Computed values

With GGA-PBEsol, we obtain for a random distribution of Zr on the W sublattice of W [Im-3m] (3.0 for every 100 atomic sites of the perfect crystal) a typical Zr–Zr nearest-neighbor distance of 5.37 Å, a typical interatomic distance from zirconium to the closest tungsten atom of 2.76 Å and a typical W–W nearest-neighbor distance of 2.71 Å.